With DFT-r2SCAN, we obtain for tetragonal Nb<sub>2</sub>Mo [I4/mmm, tetragonal] a net magnetization of 0.0 μB per atom.